Calculated properties

GaAl2Li3O6(010) surface (C2/m, no. 12), film thickness 12.8 Å by DFT (PBEsol) → average nearest-neighbor distance ⟨dNN⟩ 1.915 Å, film thickness t from the outermost nuclear positions 11.48 Å, smallest interatomic separation 1.768 Å